First-principles data

When chalcopyrite BeGeAs2 is calculated with an optimally tuned hybrid (PBE-based), the tuned percentage of short-range HF exchange is 25.4 % and the WF spread Ω for the orbital used to tune the hybrid is 2.98 Å². When SnTi4N3 in P63/mmc is calculated with r2SCAN, the volume is 11.8 Å³/atom. When SnBa5I5(0 1 0) surface in C2/m is calculated with r2SCAN, the γ_surf is 0.23 J/m2. We ran r2SCAN on Cu3RuLu2Si4 in P-4m2 and found that its volume is 15.2 Å³/atom. When the (110) surface of TiSi2O6 in C2/c is calculated with r2SCAN, the γ_surf is 0.74 J/m2. When ordered W0.5Mo0.5 in Cmmm is calculated with r2SCAN, the degree of current spin polarization (negative when minority-spin dominated) is 0.00 %, the smallest principal plasma frequency is 7.83 eV, the largest plasma energy ħω_p along any direction is 7.94 eV, the resistivity × mean free path (ρλ) is 7.6 10⁻¹⁶ Ω m², the ρ × λ (best axis) is 7.5 10⁻¹⁶ Ω m² and the product of bulk resistivity and mean free path along the least favourable axis is 7.7 10⁻¹⁶ Ω m². When Sn3In2K in P-3m1 is calculated with r²SCAN+rVV10, the volume is 29.7 Å³/atom. When ScAgS2(10-14) surface in R3m is calculated with r²SCAN+rVV10 (remark: may be polar), the γ_surf is 0.73 J/m2.